DFT results

Compound; Symmetry; System; Method; Remark; Electron effective mass m* [mₑ]; experimental value
ordered Na0.25Cs0.75H; Pmmm; -; rSCAN; -; 0.49; -
SrPbZrTiO6; Pmm2; -3% uniaxial strain along [001]; DFT (PBE); doubtful; 0.79; -
ZnCdIn4Se8; C2; -; DFT (PBEsol); -; 0.10; -
Sr2OCl2; Cmmm; lattice parameters set to Sr2OBr2 values; DFT (PBE); -; 0.40; -
CdMg2ZnS3Se; Cm; (001) plane strained biaxially by +1.2%; r2SCAN meta-GGA; -; 0.22; -
GaAlAsP; Pm; ε_[010] = -3%, uniaxial; optB88-vdW; -; 0.31; -
In3GaS6; R3; -0.75% uniaxial strain along [11-20]; DFT (PBE); doubtful: the gap is so narrow that the bands may be inverted; 0.06; -
W4S3Se5; Cm; +1.5% biaxial strain in the (100) plane; DFT-LDA; doubtful; 0.52; -
Cd2HgS3; P3m1; under biaxial strain of +2% in the (0001) plane, other dimensions fixed; r2SCAN meta-GGA; -; 0.06; -
In2Al3P3As2; R3m; -; RPBE; -; 0.10; -
ordered GaP0.25As0.75; Amm2; -; DFT (PBE); -; 0.03; GaP0.25As0.75 (alloy, F-43m): electron mass 0.15 m_e (5.7e+18 carriers per cm³, 300 K, n-type, reflectivity and Faraday rotation)
La3YO6; Pm; -; DFT (PBEsol); -; 1.23; -